Calculated properties

Crystal; Space group; Case; Method; Remark; Result; lab value
CeHf7O16; P1, no. 1; -; hybrid DFT (HSE06); -; calculated band gap with spin-orbit coupling 3.56 eV; -
dicobalt phosphide; Fm-3m, no. 225; -; PBEsol, harmonic; -; "lowest optical phonon at Γ (negative if imaginary) by PBEsol 310 cm⁻¹; highest phonon at Γ without the LO shift by PBEsol 418 cm⁻¹; lowest phonon among the waves that double the cell (negative if imaginary) by PBEsol 177 cm⁻¹; most imaginary phonon (negative, or 0 if there is none) by PBEsol 0 cm⁻¹; top of the phonon spectrum by PBEsol 443 cm⁻¹; mean phonon frequency by PBEsol 290 cm⁻¹"; -
BePtS; Pca21; (010) surface; DFT (r2SCAN); -; surface energy 0.09 J/m²; -
BeAl2GeN4; Pmn21, no. 31; temperature: 300; DFT (r2SCAN); -; "lattice thermal conductivity in its best direction at 300 K by the Boltzmann equation in r2SCAN 78.70 W/(m K); mean lattice thermal conductivity with one isotope of each element at 300 K by the Boltzmann equation in r2SCAN 84.56 W/(m K); share of the heat-carrying phonons' scattering that is by four-phonon collisions at 300 K by the Boltzmann equation in r2SCAN 1.4 %; free path beyond which half of the heat is carried at 300 K by the Boltzmann equation in r2SCAN 310.0 nm; lattice thermal conductivity along a at 300 K by the Boltzmann equation in r2SCAN 78.70 W/(m K); lattice thermal conductivity along b at 300 K by the Boltzmann equation in r2SCAN 74.85 W/(m K)"; -
CdSnIrO6; P312, no. 149; temperature: 300; DFT (r2SCAN); without scattering by spins; "lattice thermal conductivity in its best direction at 300 K by the Boltzmann equation in r2SCAN 7.45 W/(m K); mean lattice thermal conductivity with one isotope of each element at 300 K by the Boltzmann equation in r2SCAN 6.46 W/(m K); lattice thermal conductivity along a at 300 K by the Boltzmann equation in r2SCAN 7.45 W/(m K); lattice thermal conductivity along b at 300 K by the Boltzmann equation in r2SCAN 7.45 W/(m K); lattice thermal conductivity along c at 300 K by the Boltzmann equation in r2SCAN 4.25 W/(m K)"; -
Sr4Hf3Si(BO3)8; R-3, no. 148; -; hybrid DFT (HSE06); -; calculated band gap 6.81 eV; -
samarium orthoferrite; R3c, no. 161; -; HSE06, on the structure from r2SCAN+U, of the electrons alone, at long wavelengths; -; "birefringence 0.086; refractive index 2.257"; -
Ag2CdSiO4; I-4; -; DFT (r2SCAN); -; bulk modulus 102 GPa; -
Ga4B39N32; P-3m1; (0001) surface; DFT (r2SCAN); -; surface energy 0.06 J/m²; -
WMoO6; P-1, no. 2; -; r2SCAN+U; -; "density 5.84 g/cm³; energy above competing phases 7 meV/atom"; -
AlHf4Se8; F-43m; -; r2SCAN+rVV10; -; calculated band gap 0.00 eV; -
Y3Zr9Pt9Au3Sb16; R3; -; DFT (r2SCAN); -; magnetic moment 0.00 μB per atom; -
La(NH2)I2; Cmcm; -; r2SCAN+D4; -; volume 25.2 Å³ per atom; -
Nb2RhC(0001) surface; R-3m, no. 166; -; DFT (PBEsol); -; surface energy 2.22 J/m²; -
Mg2Al3CrS8; R-3m; -; Boltzmann equation in the hybrid HSE06; -; "share of the lattice thermal conductivity that is tunnelling between modes at 300 K by the Boltzmann equation in HSE06 3.43 %; mean width of the phonons, as a share of their frequency, in HSE06 at 300 K 1.0 %"; -
Ca3ZnO; Pm-3m; (211) surface; DFT (r2SCAN); -; surface energy 0.80 J/m²; -
Li3Ta2NbIr3Ga3; P3m1, no. 156; -; DFT (r2SCAN); -; magnetic moment 0.00 μB per atom; -
AgCuO2; I41/a; -; r2SCAN+U; -; formation energy -0.47 eV per atom; -
Na2AlNbO5; Cc, no. 9; -; DFT (r2SCAN); -; calculated band gap 3.27 eV; -
CaVO2; R-3m, no. 166; -; r2SCAN+U; -; bulk modulus 148 GPa; -
Ca3PdO4; Cmce, no. 64; -; r2SCAN+rVV10; -; volume 13.0 Å³ per atom; -
Nd2ReC2; Pnma; -; DFT (r2SCAN); -; "density 9.03 g/cm³; energy above competing phases -55 meV/atom; states at Fermi level 0.36 per eV per atom"; -
Na9Sr(CN2)5(N3); P4/mmm, no. 123; -; DFT (r2SCAN); without LO-TO splitting; highest zone-center phonon 2151 cm⁻¹; -
wurtzite CdTe; P63mc; -; DFT (r2SCAN); -; "shear modulus 14 GPa; Young's modulus 37 GPa"; "CdTe (F-43m): shear modulus 14.2 GPa; CdTe (cubic, F-43m): Young's modulus 36.52 GPa"